Cu (space group Fm-3m), cleavage through a sheet of Mo on Cu sites in the (100) plane, 3.92 Mo per nm² or 1 per 4 primitive cells of the plane, neutral cell, cut between atomic planes 1.79 Å apart by r²SCAN => traction at a rigid opening displacement of 2.2 Å 5.27 GPa
rhenium (Re) (space group P6₃/mmc), (10-11) cleavage, cut across the 1.75 Å interlayer gap by r²SCAN (remark: in r2SCAN the structure is unstable, or nearly so, even before it's strained) => traction at a rigid opening displacement of 1.05 Å 38.3 GPa, traction at a rigid opening displacement of 1.4 Å 27.8 GPa, traction at a rigid opening displacement of 1.9 Å 15.3 GPa, traction at a rigid opening displacement of 2.6 Å 5.64 GPa, traction at a rigid opening displacement of 3.6 Å 1.28 GPa
molybdenum (Mo) (space group Im-3m), cleavage fracture on a (100) plane decorated with Ti_Mo substitutional defects, 1 Ti per 4 primitive in-plane unit cells (planar density 2.52 × 10¹⁴ cm⁻²), electrically neutral cell, fracture plane between layers initially 1.58 Å apart by r²SCAN (remark: r2SCAN probably overstates the clean faces' magnetism) => traction at a rigid opening displacement of 2.2 Å 11.9 GPa
cobalt disilicide (CoSi₂) (space group Fm-3m), cleavage fracture on a (111) plane decorated with Se_Si substitutional defects, CaF2-type structure, Se areal density 2.05 nm⁻² or 1 per 4 in-plane primitive cells, neutral supercell, cut between layers spaced 1.53 Å, Si outermost on both faces by r²SCAN => traction at a rigid opening displacement of 0.25 Å 22.6 GPa, traction at a rigid opening displacement of 0.45 Å 25.4 GPa, traction at a rigid opening displacement of 0.65 Å 23.3 GPa, traction at a rigid opening displacement of 0.9 Å 17.7 GPa, traction at a rigid opening displacement of 1.4 Å 6.02 GPa, traction at a rigid opening displacement of 2.2 Å 1.62 GPa
Sc (space group P63/mmc), cleavage on the (10-11) plane, cut between atomic planes 2.10 Å apart by r²SCAN (remark: a lower, probably false magnetic state was set aside) => traction at a rigid opening displacement of 0.15 Å 4.30 GPa, traction at a rigid opening displacement of 0.3 Å 7.32 GPa, traction at a rigid opening displacement of 0.45 Å 9.30 GPa, traction at a rigid opening displacement of 0.6 Å 10.6 GPa, traction at a rigid opening displacement of 0.8 Å 11.4 GPa, traction at a rigid opening displacement of 0.94 Å 11.6 GPa
iridium monosilicide (IrSi) (space group Pnma), (100) cleavage, MnP-type, b < a < c, cleaved between atomic layers 0.76 Å apart, both faces Si-terminated by r²SCAN => traction at a rigid opening displacement of 0.15 Å 24.5 GPa, traction at a rigid opening displacement of 0.3 Å 37.8 GPa, traction at a rigid opening displacement of 0.45 Å 43.4 GPa, traction at a rigid opening displacement of 0.54 Å 44.3 GPa, traction at a rigid opening displacement of 0.6 Å 43.9 GPa, traction at a rigid opening displacement of 0.8 Å 39.3 GPa
ZrO2 (space group P42/nmc), cleavage on the (101) plane, tetragonal structure, cut between atomic planes 1.17 Å apart, with O outermost on both sides by r²SCAN => traction at a rigid opening displacement of 1.05 Å 12.6 GPa, traction at a rigid opening displacement of 1.4 Å 7.36 GPa, traction at a rigid opening displacement of 1.9 Å 3.34 GPa, traction at a rigid opening displacement of 2.6 Å 1.14 GPa, traction at a rigid opening displacement of 3.6 Å 0.26 GPa
yttrium (Y) (space group P6₃/mmc), (0001) cleavage, cut across the 2.85 Å interlayer gap by r²SCAN (remark: a lower, probably false magnetic state was set aside) => traction at a rigid opening displacement of 0.15 Å 3.32 GPa, traction at a rigid opening displacement of 0.3 Å 5.52 GPa, traction at a rigid opening displacement of 0.45 Å 6.64 GPa, traction at a rigid opening displacement of 0.6 Å 6.96 GPa, traction at a rigid opening displacement of 0.8 Å 7.63 GPa, traction at a rigid opening displacement of 1.05 Å 8.30 GPa